* tetragonal Fr2NbOF5 (No. 107), [100] axis strained uniaxially by -1.5%: DFT-PBEsol mean atomic volume 22.5 Å3/atom
* tetragonal BaLa2Cu (No. 99): WC mean atomic volume 32.0 Å3/atom
* tetragonal VPdAl2 (No. 123): DFT-r2SCAN mean atomic volume 14.2 Å3/atom
* rhombohedral CaNi4O8 (No. 166), [0001] axis strained uniaxially by -0.5%: HISS mean atomic volume 11.7 Å3/atom